Simulation summary

| crystal | symmetry | case | method | VBM depth below vacuum [eV] |
|---|---|---|---|---|
| SnGe4S2Se3 | R3m | (11-20) surface, 3.9 Å film | HSE06 | 5.33 |